DFT results

When Y2CuSe [Cmcm] is calculated with r²SCAN, the net magnetic moment is 0.00 μB/atom.

When SnV3O8 [P1] is calculated with r2SCAN+U, the net magnetic moment is 0.25 μB/atom.

When Cs2SiCl6 [Fm-3m] is calculated with r2SCAN+rVV10, the net magnetic moment is 0.00 μB/atom.

When Cu3Co3Te2O12 [I213] is calculated with r2SCAN+U, the net magnetic moment is 0.15 μB/atom.

We ran r2SCAN+rVV10 on InGeTe [R-3m] and found that its net magnetic moment is 0.00 μB/atom.

We ran r²SCAN on GdNi2B2 [I4/mmm] and found that its net magnetic moment is 1.59 μB/atom.

When Cu2HgSiTe2S2 [C2] is calculated with r²SCAN, the net magnetic moment is 0.00 μB/atom.

When AlSiTe3 [R-3] is calculated with r²SCAN, the net magnetic moment is 0.00 μB/atom.

We ran r²SCAN on K2Zn3F8 [C2/m] and found that its net magnetic moment is 0.00 μB/atom.

When Hf3Si2 [P4/mbm] is calculated with revTPSS, the net magnetic moment is 0.00 μB/atom.

When CaBi2O6 [P-31m] is calculated with r²SCAN, the net magnetic moment is 0.00 μB/atom.

When BaZrN2 [P4/nmm] is calculated with r²SCAN, the net magnetic moment is 0.00 μB/atom.

When Ni2GaGe3 [P-4m2] is calculated with r²SCAN, the net magnetic moment is 0.00 μB/atom.

When Li2B2S5 [Cmcm] is calculated with r2SCAN+rVV10, the net magnetic moment is 0.00 μB/atom.

We ran r²SCAN on KIrO3 [Pm-3m] and found that its net magnetic moment is 0.39 μB/atom.

We ran r²SCAN on FePd5As [P4/mmm] and found that its net magnetic moment is 0.00 μB/atom.